Calculated properties

amorphous InGaZnO4 of low density (4.75 g/cm³), In atom (bonded to 5 O; 3.66 Å from the defect) at an O vacancy holding one H (charge -1; as H on metal; the missing O was bonded to 2 In and 1 Zn; nearest metals Zn at 1.8 Å, In at 2.3 Å, In at 2.3 Å, Ga at 3.2 Å and Ga at 3.7 Å) / LAK on r2SCAN geometries (remark: such values missed their lab check, which had only other elements; a learned potential made the glass; metals trap two of the electrons, and in HSE06 such forms are almost never as stable as charge +1) / quadrupole coupling constant C_Q of ¹¹⁵In -159 MHz